| compound | symmetry | system | theory | result |
|---|---|---|---|---|
| Ge₂Hf₂Ni | C2/m | - | BLYP | computed band gap E_g 0.00 eV |
| Sr2Pd2Ag | P4/mbm | (100) surface, 18.5 Å film | WC | electronic DOS in a window of about ±0.2 eV centered on the Fermi energy 0.434 states/eV per atom |